{"compound": "TlInS2-II(11-20)", "system": "3.8 Å thick", "method": "DFT-PBEsol", "surface energy [J/m²]": 0.23}
{"compound": "In4GaSb5(100)", "space_group": "Imm2, orthorhombic", "system": "9.1 Å thick", "method": "WC", "remark": "doubtful: it includes the strain energy of another functional's geometry", "surface energy [J/m²]": 0.46}
{"compound": "OsPtO4(010)", "space_group": "Cmmm, orthorhombic", "system": "6.4 Å thick", "method": "MACE-MPA-0 (machine-learned potential)", "surface energy [J/m²]": 0.69}
{"compound": "TiMoN2(11-20)", "space_group": "P-6m2, hexagonal", "system": "7.0 Å thick", "method": "MACE-MPA-0 (machine-learned potential)", "surface energy [J/m²]": 1.23}
{"compound": "NiHI(11-20)", "space_group": "P63/mmc, hexagonal", "system": "11.1 Å thick", "method": "PET-OMat-S (machine-learned potential)", "surface energy [J/m²]": 0.22}
{"compound": "Cu3Au-type ZrIr3(111)", "system": "13.8 Å thick", "method": "PET-OMat-S (machine-learned potential)", "surface energy [J/m²]": 2.13}
{"compound": "ScAlN2(110)", "space_group": "P4/mmm, tetragonal", "system": "12.9 Å thick", "method": "DFT-r2SCAN", "surface energy [J/m²]": 1.11}
{"compound": "In5As3Sb2(100)", "space_group": "Imm2, orthorhombic", "system": "9.0 Å thick", "method": "revPBE", "remark": "doubtful: it includes the strain energy of another functional's geometry", "surface energy [J/m²]": 0.31}
{"compound": "ScGaAlN3(010)", "space_group": "Imm2, orthorhombic", "system": "6.6 Å thick", "method": "PET-OMat-S (machine-learned potential)", "surface energy [J/m²]": 0.92}
{"compound": "Sr2N(11-20)", "space_group": "R-3m, rhombohedral", "system": "9.6 Å thick", "method": "DFT-PBE", "surface energy [J/m²]": 0.57}
{"compound": "Sn3SSe2(10-10)", "space_group": "P-3m1, trigonal", "system": "7.2 Å thick", "method": "DFT-PBEsol", "surface energy [J/m²]": 0.32}